DFT results

compound; symmetry; case; method; remark; result; observed
PbZnTe2; I4/mcm; -; PBE; -; volume per atom 29.0 Å³ per atom; -
ZrGe3O8; C222; -3% biaxial strain in the (100) plane, other dimensions held; PBEsol; -; "strain-induced change in total energy 27.45 meV atom⁻¹; average in-plane stress (σxx + σyy)/2 (tensile > 0) -13.01 GPa"; -
RuCrCN; P63mc; -; LDA; -; density of states within about 0.2 eV of the Fermi energy 0.709 states/eV per atom; -
rock-salt lead(II) telluride; -; -; r²SCAN+rVV10; -; calculated minimum vertical band gap 1.026 eV; smallest direct gap = 0.32 eV (rocksalt, 300 K, direct)
Ta3Zr2NbN3; Cm; +1% isotropic strain within the (001) plane; r2SCAN; -; "density of states within about 0.2 eV of the Fermi energy 0.315 states/eV per atom; strain-induced change in total energy 3.876 meV atom⁻¹; average in-plane stress (σxx + σyy)/2 (tensile > 0) 4.366 GPa"; -
PdSe (palladium(II) selenide); P63/mmc; -1% uniaxial strain parallel to [0001]; PET-OMAD-S (machine-learned potential); -; "strain-induced change in total energy 0.566 meV atom⁻¹; uniaxial stress σ (positive in tension) -1.058 GPa"; -
W2Ti2S3Se5; P3m1; -; PBE+D3(BJ); -; "mass density 6.801 g/cm3; mean nearest-neighbour (NN) spacing 2.476 angstrom; a-axis lattice constant 3.303 angstrom; cell parameter along the c axis 24.67 angstrom; average distance from the Ti site to its 6 nearest neighbors 2.476 angstrom"; -
H3TeCCl3; P21/c; -; r²SCAN+D3(BJ); -; "cell parameter along the c axis 10.60 angstrom; mass density 2.800 g/cm3; mean nearest-neighbour (NN) spacing 1.749 angstrom; interaxial angle β in the conventional cell 120.8 °; smallest first-neighbour distance of chlorine 2.381 angstrom; longest Cl bond length in the first coordination shell 2.971 angstrom"; -
ordered Sn0.3Si0.7; R3m; +1% uniaxial strain parallel to [11-20]; PBEsol; -; mean strain normal to the load axis -0.268 %; -
hafnium indium carbide MAX phase; P63/mmc; -; LAK; -; volume per atom 18.1 Å³ per atom; -
rock-salt niobium monocarbide; -; +2.4% biaxial (001) strain at constant perpendicular cell length; MEAM (force field); -; "strain-induced change in total energy 30.66 meV atom⁻¹; average in-plane stress (σxx + σyy)/2 (tensile > 0) 16.14 GPa"; -
ZrCoP; F-43m; -; r2SCAN; doubtful; CBM effective mass 2.54 m_e; -
Pt2Ni2GeSi3; Pm; -; PBEsol; -; density of states within about 0.2 eV of the Fermi energy 0.253 states/eV per atom; -
PbCdTe2; C2/m; -1% isotropic strain within the (001) plane; PBE; -; "strain-induced change in total energy 1.587 meV atom⁻¹; average in-plane stress (σxx + σyy)/2 (tensile > 0) -0.754 GPa"; -
Co3Fe; Pm-3m; with the lattice vectors of Pt3Fe; revPBE; -; "density of states within about 0.2 eV of the Fermi energy 1.300 states/eV per atom; average electron speed at the Fermi level 2.692 10⁵ m/s; spin polarization near the Fermi level -75.94 %; largest on-site spin moment 2.975 μ_B"; -
HfTiCN; R3m; -; SCAN; doubtful: it includes the strain energy of another functional's geometry; formation energy per atom -1.54 eV per atom; -
K4BiNbCl12; R-3m; -; MACE-MPA-0 (machine-learned potential); -; minimum optical phonon frequency ω_min at the Γ point (imaginary modes negative) -60.25 1/cm; -
ordered W0.5Mo0.5N; P3m1; +0.75% isotropic strain within the (11-20) plane; PBE; -; "density of states within about 0.2 eV of the Fermi energy 0.686 states/eV per atom; strain-induced change in total energy 1.716 meV atom⁻¹; average in-plane stress (σxx + σyy)/2 (tensile > 0) 3.212 GPa"; -
t-hafnia; -; -; GW (G0W0 from PBE); -; calculated energy gap 6.21 eV; HfO2 (monoclinic, P21/c): band gap = 6.0 eV (approximate)
TiW2NbCo8; P3m1; -; SevenNet-l3i5 (machine-learned potential); -; minimum optical phonon frequency ω_min at the Γ point (imaginary modes negative) 36.13 1/cm; -
PbTiCSn; P3m1; -; PBEsol; -; formation energy per atom 0.53 eV per atom; -
AlB7N8; Pmm2; under 1 GPa pressure; GFN1-xTB (tight binding); -; volume per atom 9.8 Å³ per atom; -
Si6C5Ge; P3m1; -; AM05; doubtful: it includes the strain energy of another functional's geometry; formation energy per atom -0.03 eV per atom; -
ordered SnS1.25Se0.75; Cm; -3.6% uniaxial strain parallel to [010]; PBEsol; -; "a-axis lattice constant 12.96 angstrom; unit-cell parameter b 7.149 angstrom; cell parameter along the c axis 7.475 angstrom; mass density 5.078 g/cm3; mean nearest-neighbour (NN) spacing 2.590 angstrom; smallest first-neighbour distance of selenium 2.666 angstrom"; -